First-principles data

## bare Rh(111), surface Rh atom (bonded to 9 Rh, and to O of the adsorbate; 0.1 Å above the adsorbate-free surface's top heavy atom) beside intact adsorbed SOCl2, coverage 1.01 per nm²
RPBE ΔSCF on r2SCAN+rVV10 geometries results
remark: at best metastable, as a reacted form is lower
core-level Rh 3d5/2 binding energy (from the Fermi level, calibrated to one measured line): 306.91 eV
core-level Rh 3d5/2 binding-energy shift (relative to the substrate's own line): -0.31 eV